First-principles data

Li3CoFeO5 in No. 4 was studied in r2SCAN+U, where its volume per atom equals 10.8 Å^3/atom.

Within r2SCAN+U, RbCuCoF7 in No. 7 is found to have a volume per atom of 13.5 Å^3/atom.

NiIn2Sn in No. 129 (spin polarisation off) was studied in r2SCAN meta-GGA, where its volume per atom equals 21.8 Å^3/atom.

Within r2SCAN meta-GGA, La2MnNbO6 in No. 14 is found to have a volume per atom of 13.3 Å^3/atom.